Task: estimate the rev-vdW-DF2 result for ZrSSe on SnS<sub>2</sub> with the S plane at the interface (S-Zr-Se upward), sliding from AbC AcB to AbC BaC stacking (bottom-up stacking notation, uppercase anions, strained into a commensurate 1×1 cell) (remark: not checked against measurements).
Answer: lattice constant 3.694 Å, change in the electrostatic potential step (vacuum above minus below) -54.3 mV and switchable 2D polarization (half the magnitude of the change in the vertical dipole per area) 0.240 pC/m

Task: estimate the optB86b-vdW result for a bilayer of ZrSSe (Se-Zr-S from the bottom) on ZrSe2 sliding from AbC AcB to AbC BaC stacking (sites lettered from the bottom, anions in capitals, strained to a common lattice) (remark: not checked against measurements).
Answer: lattice constant 3.735 Å, change in the electrostatic potential step (vacuum above minus below) -183.3 mV and switchable 2D polarization (half the magnitude of the change in the vertical dipole per area) 0.811 pC/m

Q: What does DFT-LDA give for bilayer α-In<sub>2</sub>Se<sub>3</sub>-type Ga<sub>2</sub>Te<sub>3</sub> with both fourfold sides at the interface, sliding from AcBbA BcCaB to AcBbA CaAbC stacking (registry given bottom first, anions in caps) (remark: not checked against measurements; a layer's own planes slip at some shifts, so it may keep its form only by symmetry)?
A: The lattice constant (fixed at the lone layer's) is 4.038 Å.

Task: estimate the r²SCAN+rVV10 result for WS<sub>2</sub>, 6 layers, AbA CaC AbA BcB AbA BcB stacking (registry given bottom first, anions in caps).
Answer: lattice constant (fixed at the lone layer's) 3.173 Å, electrostatic potential step (vacuum above minus below) -55.2 mV and out-of-plane 2D polarization (positive upward) -0.489 pC/m

Q: What does r²SCAN+rVV10 give for parallel bilayer CdCl<sub>2</sub>, AbC AbC → AbC BcA sliding (registry given bottom first, anions in caps)?
A: The lattice constant (fixed at the lone layer's) is 3.812 Å.

Task: estimate the DFT-LDA result for 2L AlSe with parallel GaSe-type layers, sliding AbbA BccB → AbbA CaaC (registry given bottom first, anions in caps) (remark: not checked against measurements).
Answer: lattice constant (fixed at the lone layer's) 3.696 Å, change in the electrostatic potential step (vacuum above minus below) 2.8 mV, switchable 2D polarization (half the magnitude of the change in the vertical dipole per area) 0.012 pC/m, sliding barrier 12.21 meV per unit cell, sliding barrier per area 1.033 meV/Å² and peak interlayer shear stress 248 MPa

Q: What does rev-vdW-DF2 give for a WSi<sub>2</sub>N<sub>4</sub> homobilayer, layers parallel, sliding from AbBcBbA BcCaCcB into AbBcBbA CaAbAaC stacking (at 8 GPa vertical pressure, sites listed from the bottom up, capitals for anions) (remark: not checked against measurements)?
A: The lattice constant (fixed at the lone layer's) is 2.909 Å, the change in the electrostatic potential step (vacuum above minus below) is -734.6 mV, the switchable 2D polarization (half the magnitude of the change in the vertical dipole per area) is 3.252 pC/m, the peak interlayer shear stress is 1576 MPa, the 2D elastic constant C11 of one layer is 558.6 N/m and the 2D elastic constant C12 of one layer is 156.1 N/m.

Q: What does optB86b-vdW give for a 5-layer stack of MoSe2 in AbA BcB CaC BcB AbA stacking (sites lettered from the bottom, anions in capitals) (remark: not checked against measurements)?
A: The lattice constant (fixed at the lone layer's) is 3.291 Å, the electrostatic potential step (vacuum above minus below) is 0.0 mV and the out-of-plane 2D polarization (positive upward) is 0.000 pC/m.

Task: estimate the r²SCAN+rVV10 result for a PtSSe (S-Pt-Se from the bottom) on SnS<sub>2</sub> bilayer sliding from AbC AbC to AbC BcA stacking (bottom-up stacking notation, uppercase anions, strained into a commensurate 1×1 cell) (remark: not checked against measurements).
Answer: lattice constant 3.630 Å, biaxial strain of the SnS2 layer -0.69 %, biaxial strain of the PtSSe (S-Pt-Se from the bottom) layer 0.65 %, magnitude of the electrostatic potential step across a lone PtSSe layer on this lattice 0.736 V, change in the electrostatic potential step (vacuum above minus below) 101.8 mV and switchable 2D polarization (half the magnitude of the change in the vertical dipole per area) 0.451 pC/m

Task: estimate the optB86b-vdW result for 1L MgBr<sub>2</sub> sliding on 1L ZrSe<sub>2</sub> in parallel orientation from AbC-AbC to AbC-BcA stacking (bottom-up stacking notation, uppercase anions, strained into a commensurate 1×1 cell) (remark: not checked against measurements).
Answer: lattice constant 3.786 Å, change in the electrostatic potential step (vacuum above minus below) -58.3 mV and switchable 2D polarization (half the magnitude of the change in the vertical dipole per area) 0.258 pC/m

Q: What does DFT-LDA give for 1L AgBiP<sub>2</sub>S<sub>6</sub> (CuInP<sub>2</sub>S<sub>6</sub> prototype) (P up, relaxed from a polar starting geometry) (remark: not checked against measurements)?
A: The lattice constant is 6.237 Å, the thickness between its outer atomic planes is 3.36 Å, the out-of-plane 2D polarization (positive upward) is 1.04 pC/m and the electrostatic potential step (vacuum above minus below) is 0.118 V.

Q: What does optB86b-vdW give for a bilayer of SnSSe (Se-Sn-S from the bottom) on SnS2 sliding from AbC AcB to AbC BaC stacking (sites lettered from the bottom, anions in capitals, strained to a common lattice) (remark: not checked against measurements)?
A: The lattice constant is 3.709 Å, the change in the electrostatic potential step (vacuum above minus below) is -40.5 mV and the switchable 2D polarization (half the magnitude of the change in the vertical dipole per area) is 0.179 pC/m.

Q: What does optB86b-vdW give for 2L AlS with parallel GaSe-type layers, sliding AbbA BccB → AbbA CaaC (registry given bottom first, anions in caps) (remark: not checked against measurements)?
A: The lattice constant (fixed at the lone layer's) is 3.561 Å, the change in the electrostatic potential step (vacuum above minus below) is -19.4 mV, the switchable 2D polarization (half the magnitude of the change in the vertical dipole per area) is 0.086 pC/m, the peak interlayer shear stress is 271 MPa, the 2D elastic constant C11 of one layer is 87.8 N/m and the 2D elastic constant C12 of one layer is 21.6 N/m.

Q: What does DFT (PBEsol) give for monolayer Ga<sub>2</sub>O<sub>3</sub> in the α-In<sub>2</sub>Se<sub>3</sub> structure (initialized polar with the tetrahedrally coordinated metal underneath the octahedrally coordinated one, then relaxed) (remark: not checked against measurements)?
A: The lattice constant is 3.042 Å, the thickness between its outer atomic planes is 4.48 Å, the height of the middle anion above the metals' mean is 0.246 Å, the out-of-plane 2D polarization (positive upward) is -22.90 pC/m and the electrostatic potential step (vacuum above minus below) is -2.587 V.

Task: estimate the DFT-LDA result for an antiparallel bilayer of GaSe-type AlSe on SnS2 sliding from AbC AccA to AbC BaaB stacking (sites lettered from the bottom, anions in capitals, strained to a common lattice) (remark: not checked against measurements).
Answer: lattice constant 3.657 Å, change in the electrostatic potential step (vacuum above minus below) -87.7 mV, switchable 2D polarization (half the magnitude of the change in the vertical dipole per area) 0.388 pC/m, sliding barrier (out of AbC AccA stacking) 20.95 meV per unit cell, sliding barrier per area (out of AbC AccA stacking) 1.808 meV/Å² and sliding barrier (out of AbC BaaB stacking) 10.41 meV per unit cell

Task: estimate the r²SCAN+rVV10 result for a bilayer of GaSe-type Ga2SeTe (Se-Ga-Ga-Te from the bottom) on SnSe2 sliding from AbC AccA to AbC BaaB stacking (bottom-up stacking notation, uppercase anions, strained into a commensurate 1×1 cell) (remark: not checked against measurements).
Answer: lattice constant 3.866 Å, biaxial strain of the SnSe2 layer 1.31 %, biaxial strain of the GaSe-type Ga2SeTe (Se-Ga-Ga-Te from the bottom) layer -1.25 %, magnitude of the electrostatic potential step across a lone GaSe-type Ga2SeTe layer on this lattice 0.339 V, change in the electrostatic potential step (vacuum above minus below) -61.7 mV and switchable 2D polarization (half the magnitude of the change in the vertical dipole per area) 0.273 pC/m